With PBE+D3(BJ), we obtain for substitutional As on the S site (As_S) (next to 3 V) in WVS4 (tungsten vanadium sulfide) [P-6m2] (25% As-doped) a density of states within about 0.4 eV of the Fermi level of 0.429 states/eV per atom, a spin polarisation near the Fermi level of 15.73 %, a net spin moment of the cell of 0.366 μB and a largest spin moment on one atom of 0.360 μB.

With AM05, we obtain for MoP (molybdenum phosphide) [P6_3/mmc] a density of states within about 0.4 eV of the Fermi level of 0.413 states/eV per atom.

With DFT-PBEsol, we obtain for substitutional Hf on the Zr site (Hf_Zr) in ZrN (zirconium nitride) [I4/mmm] (biaxial ε_∥ = +3% on (001), doping level 1/16) a density of states within about 0.4 eV of the Fermi level of 0.330 states/eV per atom.

Calculations on substitutional Br on the Se site (Br_Se) (site 3 of 4) in NbW2MoSe8 (niobium tungsten molybdenum selenide) [P-6m2] (1 in every 24 substituted) with rev-vdW-DF2 yield a density of states within about 0.4 eV of the Fermi level of 0.281 states/eV per atom.

With DFT-PBE, we obtain for substitutional Mn on the Mo site (Mn_Mo) in ordered W0.5Mo0.5N [P3m1] (25% Mn-doped) (remark: doubtful) a density of states within about 0.4 eV of the Fermi level of 0.575 states/eV per atom.

With SCAN, we obtain for neutral antisite Ni on the Cu sublattice (Ni_Cu) (next to 12 Cu) in Cu-Ni compound Cu7Ni [Fm-3m] (periodic cell with 32 atoms) a density of states within about 0.4 eV of the Fermi level of 0.376 states/eV per atom.

Calculations on Hf3NiSi4 (hafnium nickel silicide) [Pm] with DFT-PBEsol yield a density of states within about 0.4 eV of the Fermi level of 0.473 states/eV per atom.

Calculations on rock-salt ZrC [Fm-3m] with WC yield a density of states within about 0.4 eV of the Fermi level of 0.159 states/eV per atom.

Calculations on substitutional Bi on the Ti site (Bi_Ti) in Ti2CrN3 (titanium chromium nitride) [Immm] (25% Bi-doped) with DFT-PBE yield a density of states within about 0.4 eV of the Fermi level of 0.403 states/eV per atom, a spin polarisation near the Fermi level of -12.36 %, a net spin moment of the cell of 4.311 μB and a largest spin moment on one atom of 2.470 μB.

With DFT-PBEsol, we obtain for Y substituting for Sc in LiSc2Pt [Fm-3m] (1 in 16) a density of states within about 0.4 eV of the Fermi level of 0.662 states/eV per atom.

Calculations on NiAs-type CrTe with BLYP yield a density of states within about 0.4 eV of the Fermi level of 0.465 states/eV per atom, a spin polarisation near the Fermi level of 91.40 % and a largest spin moment on one atom of 4.118 μB. In experiments on it, the ordered moment is 2.45 μB (NiAs type, for Cr).

Calculations on Na2Zn2AsSb [P4mm] with DFT-PBEsol (remark: doubtful) yield a density of states within about 0.4 eV of the Fermi level of 0.071 states/eV per atom.

With DFT-r2SCAN, we obtain for a neutral vacancy on the Hf sublattice (V_Hf) in HfTa2NbC4 (hafnium tantalum niobium carbide) [Cmmm] (periodic cell with 32 atoms) a density of states within about 0.4 eV of the Fermi level of 0.254 states/eV per atom.

With DFT-PBE, we obtain for ordered Hf0.5Zr0.5N [P-6m2] a density of states within about 0.4 eV of the Fermi level of 0.255 states/eV per atom.

With DFT-PBE, we obtain for Ge7C [P3m1] (remark: doubtful) a density of states within about 0.4 eV of the Fermi level of 0.121 states/eV per atom.

Calculations on Hf4C3N [R-3m] with DFT-PBEsol yield a density of states within about 0.4 eV of the Fermi level of 0.155 states/eV per atom.

Calculations on a neutral vacancy on the Te sublattice (V_Te) (site 1 of 2) in ordered SnS0.5Se0.5Te [P3m1] (periodic cell with 24 atoms) with DFT (LDA) yield a density of states within about 0.4 eV of the Fermi level of 0.374 states/eV per atom.

Calculations on TaWS3Te [P3m1] with optB86b-vdW (remark: doubtful) yield a density of states within about 0.4 eV of the Fermi level of 0.392 states/eV per atom.

Calculations on substitutional Zn on the Al site (Zn_Al) (next to 10 Al and 3 Co) in Co-Al compound Co2Al5 [P6_3/mmc] (1 in every 20 substituted) with DFT-r2SCAN (remark: doubtful: the average over energy may be far from the value at the Fermi level itself, and can even change the other way) yield a density of states within about 0.4 eV of the Fermi level of 0.340 states/eV per atom.

With DFT-PBEsol, we obtain for neutral antisite Si on the Ge sublattice (Si_Ge) (site 3 of 4) in Ge4SiC [P3m1] (periodic cell with 24 atoms) a density of states within about 0.4 eV of the Fermi level of 0.118 states/eV per atom.

With GFN1-xTB (tight binding), we obtain for SnSi4C3Ge2 [P3m1] a density of states within about 0.4 eV of the Fermi level of 0.097 states/eV per atom.

Calculations on TiMoS4 (titanium molybdenum sulfide) [P-6m2] with DFT-PBEsol (remark: doubtful) yield a density of states within about 0.4 eV of the Fermi level of 0.215 states/eV per atom.

Calculations on ordered Sn0.5Ge0.5 [F-43m] with DFT-PBE yield a density of states within about 0.4 eV of the Fermi level of 0.077 states/eV per atom, a shear modulus (Hill average) of 28.56 GPa, a Young's modulus (Hill average) of 70.82 GPa, an elastic constant C11 of 73.19 GPa, an elastic constant C12 of 31.43 GPa and an elastic constant C44 of 35.23 GPa.

With r²SCAN+D3(BJ), we obtain for MoReS4 (molybdenum rhenium sulfide) [C2/m] a density of states within about 0.4 eV of the Fermi level of 0.426 states/eV per atom.